Simulation summary

[r²SCAN] tetragonal Ba2Au3InSn4 intermetallic (P-4m2): energy width ΔE of the hyperbolic window = 0.00 eV, average interband ε₂ between 800 and 2500 nm = 23
[r2SCAN+rVV10] monoclinic KRbGeSeS2 (C2/m): conduction-band effective mass = 1.00 m_e
[r2SCAN+rVV10] monoclinic cobalt iridium niobium selenide Co2IrNb4Se12 (C2/m): average Bader volume per Co atom = 11.1 Å3, average Bader volume per Ir atom = 19.9 Å3, average Bader volume per Nb atom = 12.9 Å3, average Bader volume per Se atom = 25.6 Å3
[r2SCAN+rVV10] RbK2AlP2 (Ibam): EFG Vzz (P) = -3.52 ×10²¹ V/m², η of the EFG at P = 0.19